Simulation summary

Q: What does DFT-r2SCAN give for Fr2TcF6 [#164]?
A: The specific heat at constant volume at 298 K is 0.298 J/(g K).

Q: What does DFT-r2SCAN give for SrCaZnN2 [#107]?
A: The specific heat at constant volume at 298 K is 0.480 J/(g K).